[r2SCAN+rVV10] Ge₂SiS₆ (Ibam), (011) slab: semilocal electron affinity = 4.49 eV, semilocal ionisation energy = 6.50 eV
[r2SCAN] La2O2(CO3) (C2/c): net magnetic moment = 0.00 μB per atom
[r2SCAN] KRuO4 (I41/a): shear modulus = 12 GPa, Young's modulus = 32 GPa
[HSE06] SnCa₃F₂ (Cmcm): calculated band gap = 1.45 eV
[r2SCAN] GaHf₃C (Cmcm): shear modulus = 110 GPa, Young's modulus = 267 GPa
[HSE06] CaSi4O9 (P-6c2): calculated band gap = 6.25 eV
[HSE06] Zr₂HfN₄ (Pnma): net magnetic moment = 0.00 μB per atom
[HSE06] Sr6CdZr(BO3)6 (R-3): calculated band gap = 5.92 eV
[the study of adsorption in HSE06 (starting from r2SCAN's structures)] ZrHfN (Pmn2₁), (012) slab: adsorption energy of H by HSE06 = -1.454 eV
[r2SCAN] ZrAs₄O₁₂ (Pbcn): volume = 16.6 Å³ per atom
[the study of a defect (r2SCAN, against HSE06's band edges)] ZnCdSi₂As₄ (I4̄), Ga_Si center: defect's formation energy in mid-gap, under the growth that favours it = -0.07 eV, defect's formation energy in mid-gap on its cheapest site, under the growth that favours it = -0.07 eV
[r2SCAN] SnZrMg₂ (P4/nmm), (102) slab: work function = 3.61 eV
[r2SCAN] Ca6ZrO8 (Fm-3m): shear modulus = 73 GPa, Young's modulus = 179 GPa
[r2SCAN] Cu2ZnSnTe2Se2 (C2), (31-1) surface: surface energy = 0.39 J/m²
[r2SCAN] LuPa2O6 (Immm) (remark: the magnetic order is undecided): net magnetic moment = 0.11 μB per atom
[r2SCAN+rVV10] ScBiS₂ (C2/c), (101̄) slab: surface energy = 0.56 J/m²